Crystal & Space group & Functional & Remark & E_mix (ref. ScTi₅ and ScHf₅, both P-62m) [meV per atom] \\
\hline
ScHfTi₄ & No. 174 & DFT-r2SCAN & doubtful: the cell and its end members may not have kept one structure & 21.51 \\